Al₂O₃ (aluminum oxide) in P2₁/c, #14, (010) surface, 18.0 Å thick layer / mBEEF (remark: doubtful: it includes the strain energy of another functional's geometry) / surface energy σ 1.16 J/m² [measured: Al2O3 (phase not stated): mean surface energy 0.905 J/m² (face)]
intermetallic Ti₂Ni₂Al in P4/mbm, #127, (100) surface, 10.1 Å thick layer / HSEsol (remark: doubtful: it includes the strain energy of another functional's geometry) / surface energy σ 2.67 J/m²
intermetallic RuCoNi in C2/m, #12, (100) surface, 15.7 Å thick layer / MACE-MPA-0 (machine-learned potential) / surface energy σ 2.49 J/m²
Ni4Al in I4/m, (001) surface, 3.5 Å film / DFT-HSE06 (remark: doubtful: it includes the strain energy of another functional's geometry) / surface energy σ 2.30 J/m²
K₃Na₂I₅ (potassium sodium iodide) in Immm, #71, (100) surface, 9.5 Å thick layer / DFT-HSE06 / surface energy σ 0.18 J/m²
Sr3Au2In7 in C2/m, (100) surface, 10.0 Å film / DFT-HSE06 (remark: doubtful: it includes the strain energy of another functional's geometry) / surface energy σ 0.58 J/m²
CoNiInSb (cobalt nickel indium antimonide) in P2₁, #4, (001) surface, 15.3 Å thick layer / MACE-MPA-0 (machine-learned potential) / surface energy σ 0.45 J/m²
Y2Ni3 in Cmce, (110) surface, 4.4 Å film / DFT-PBEsol / surface energy σ 1.70 J/m²
intermetallic Ir₂Ni in I4/mmm, #139, (001) surface, 16.2 Å thick layer / DFT-r2SCAN / surface energy σ 3.19 J/m²
VMn₂As (vanadium manganese arsenide) in Fm3̄m, #225, (110) surface, 16.0 Å thick layer / PET-OMat-S (machine-learned potential) / surface energy σ 1.74 J/m²
AgTeI in C2/m, #12, (110) surface, 11.7 Å thick layer / DFT-HSE06 (remark: doubtful: it includes the strain energy of another functional's geometry) / surface energy σ 0.28 J/m²
Ti4CrAlN2 in P-6m2, (11-20) surface, 7.3 Å film / PET-OMat-S (machine-learned potential) / surface energy σ 2.00 J/m²
intermetallic Ti₅In₂Sn in I4/mmm, #139, (100) surface, 8.3 Å thick layer / DFT-r2SCAN / surface energy σ 1.53 J/m²
HfO₂ (hafnium oxide) in Pmn2₁, #31, (100) surface, 3.4 Å thick layer / DFT-r2SCAN / surface energy σ 1.38 J/m²
intermetallic Sc₂Ni₂Zn in Immm, #71, (010) surface, 7.7 Å thick layer / DFT-HSE06 (remark: doubtful: it includes the strain energy of another functional's geometry) / surface energy σ 1.76 J/m²
TiTaSn in I4/mmm, (001) surface, 7.3 Å film / PET-OMAD-S (machine-learned potential) / surface energy σ 0.84 J/m²